crystal & symmetry & system & functional & remark & result \\
\hline
HgTa$_{2}$O$_{6}$ & P4$_{2}$/mnm, No. 136 & +3% biaxial strain in the (001) plane & HSE06 hybrid DFT & - & computed electronic band gap 3.7 eV \\
TaNbW$_{2}$C$_{3}$ & R3m, No. 160 & - & PET-OMat-S (machine-learned potential) & without LO-TO splitting & highest-frequency Γ mode without LO–TO splitting 664 cm-1 \\
2H-WS$_{2}$ & P6$_{3}$/mmc, No. 194 & +2.4% shear strain between [11-20] and [1-100] & PET-OMat-S+D3(BJ) (machine-learned potential) & - & energy relative to the unstrained structure 2.990 meV atom⁻¹; shear component of the stress tensor 2.245 GPa \\
BaHfAs$_{2}$O$_{8}$ & C2/m, No. 12 & - & DFT (PBEsol) & doubtful & hole eff. mass (directional harmonic avg.) 3.399 mₑ \\
Sr$_{2}$Si$_{3}$O$_{8}$ & C2/m, No. 12 & - & r2SCAN meta-GGA & - & mean bond length between the Si site and its 6 nearest neighbours 1.822 angstrom \\
OsAlO4 & P21/c & - & DFT (PBEsol) & - & net magnetic moment μ 0.1 μB per atom \\
PbNb6S16 & Amm2 & - & HISS & - & computed electronic band gap 0.0 eV \\
NiAlCl$_{6}$ & C2/m, No. 12 & +1.5% biaxial strain in the (100) plane & rev-vdW-DF2 & - & V/N 22 A^3/atom \\
AgP$_{2}$VS$_{6}$ & P2/c, No. 13 & - & DFT-LDA & - & DOS near E$_{F}$ (about ±0.4 eV) 0.328 states/eV per atom; spin polarization near the Fermi level 22.90 %; largest local spin magnetic moment μ$_{spin}$ 1.162 μ_B \\
Cu$_{4}$Zn$_{3}$ & Immm, No. 71 & - & DFT (PBEsol) & - & minimum optical phonon frequency ω$_{min}$ at the Γ point (imaginary modes negative) 70.88 cm-1 \\
LaHAt2 & R3m & on the lattice of LaFAt2 & HSE06+D3 & - & average nearest-neighbour interatomic distance 2.923 angstrom; mean bond length between the H site and its 3 nearest neighbours 2.492 angstrom \\
TiVO$_{4}$ & I$\bar{4}$m2, No. 119 & - & sX-LDA & - & computed electronic band gap 0.0 eV \\